Simulation summary

At the r2SCAN meta-GGA level, Li<sub>4</sub>GeCO<sub>6</sub> (C2, No. 5) shows an average volume per atom of 9.8 Å³/atom. At the DFT (PBE) level, HfZrSi<sub>2</sub>O<sub>8</sub> (C222, No. 21) (uniaxial strain ε = -1% along [100]) shows a distance from zirconium to the furthest atom in its first coordination sphere of 2.192 Å and an average lateral strain of 0.335 %. According to DFT-LDA, Ru<sub>5</sub>Si<sub>3</sub> (P6<sub>3</sub>/mcm, No. 193) (lattice fixed to that of Fe<sub>5</sub>Si<sub>3</sub>) has a density of states within about 0.4 eV of the Fermi energy of 0.698 states/eV per atom. According to DFT (PBEsol), Zr2Ti2Hf3Si5 (C2) (at 4.5 GPa) has an average volume per atom of 16.6 Å³/atom. At the PBE+D3(BJ) level, ReSeTe (P63mc) shows a B<sub>0</sub> of 45 GPa. According to DFT (PBEsol), GeSi2C2Sn (Imm2) (+0.75% biaxial strain in the (010) plane) has a density of states within about 0.2 eV of the Fermi energy of 0.252 states/eV per atom, a strain energy per atom of 1.279 meV per atom and a ⟨σ<sub>∥</sub>⟩ (tension positive) of 1.930 GPa. At the DFT (PBE) level, SnSe2 (Fd-3m) (on the lattice of SnS2) shows a calculated VBM–CBM gap of 0.00 eV. Experimentally, unstrained SnSe2 (P-3m1) has a band gap of 1.02 eV. According to RPBE, Sc<sub>3</sub>TiN<sub>4</sub> (Pm-3m, No. 221) has a min. optical phonon freq. at Γ (imag. as negative) of 197.1 cm^-1. According to DFT (PBEsol), rhombohedral Sb (R-3m) (+0.75% uniaxial strain along [0001]) has a strain energy per atom of 0.074 meV per atom and a σ (uniaxial, tension positive) of 0.276 GPa. At the DFT (PBE) level, AgBiO<sub>2</sub> (C2/c, No. 15) shows a conduction-band effective mass of 0.48 m₀. At the DFT-LDA level, MgBi (P-6m2) (-1% biaxial strain in the (0001) plane) shows an average volume per atom of 26.2 Å³/atom. According to SevenNet-0 (machine-learned potential), a nanosheet of CdCoBr<sub>4</sub> (-2% in-plane biaxial strain) has a strain energy per atom of 4.620 meV per atom and an average in-plane stress (tensile positive) of -0.860 N/m. According to PET-MAD-S 1.6+D3(BJ) (machine-learned potential), K<sub>2</sub>Ca<sub>2</sub>Cl<sub>5</sub>Br (Cmmm, No. 65) has a ΔE<sub>f</sub> of -2.55 eV/atom. According to MACE-MPA-0 (machine-learned potential), Sr<sub>3</sub>Hf<sub>2</sub>NbO<sub>9</sub> (P4/mmm, No. 123) (remark: without LO-TO splitting) has a highest phonon wavenumber at q = 0 (without LO–TO splitting) of 758 cm^-1. According to PBEsol+U, Cs<sub>3</sub>CoBr<sub>5</sub> (I4/mcm, No. 140) (alternating spin-up and spin-down (101) planes) has a maximum local spin moment of 2.582 Bohr magnetons. At the SevenNet-l3i5 (machine-learned potential) level, CoAg (P3m1, No. 156) ((0001) biaxial strain, ε = -1%) shows an average volume per atom of 14.2 Å³/atom. At the DFT-LDA level, ScHO<sub>2</sub> (Cmc2<sub>1</sub>, No. 36) (remark: doubtful: it includes the strain energy of another functional's geometry) shows a total energy with respect to the R-3m structure of -18.31 meV per atom. At the GW (G₀W₀@PBE) level, Al2SeS (Pmn21) (-0.5% uniaxial strain along [001]) shows a calculated minimum direct band gap of 2.657 eV. According to PET-OMat-S (machine-learned potential), In<sub>2</sub>Ga<sub>2</sub>N<sub>3</sub>As (R3m, No. 160) has a ΔE<sub>f</sub> of -0.04 eV/atom. According to r2SCAN meta-GGA, Ti<sub>2</sub>Te<sub>3</sub> (P-31c, No. 163) has a calculated VBM–CBM gap of 0.00 eV. At the MACE-MPA-0 (machine-learned potential) level, AuAgHg2 (Fm-3m) (remark: without LO-TO splitting) shows a highest phonon wavenumber at q = 0 (without LO–TO splitting) of 94 cm^-1. At the DFT (PBE) level, stannite-type Cu<sub>2</sub>HgSiTe<sub>4</sub> (uniaxial strain ε = +0.75% along [110]) shows a calculated VBM–CBM gap of 0.00 eV. According to DFT (PBE), NbMoN<sub>2</sub> (R-3m, No. 166) has a crystallographic density D<sub>x</sub> of 8.580 g/cm3, a ⟨d<sub>NN</sub>⟩ of 2.189 Å, a lattice parameter along the a axis of 3.125 Å, a unit-cell edge length c of 14.89 Å and a mean distance between the niobium site and the 6 closest atoms of 2.192 Å. According to PBE+U, NaBa<sub>2</sub>Fe<sub>3</sub>O<sub>6</sub> (Fmmm, No. 69) has a maximum local spin moment of 3.680 Bohr magnetons.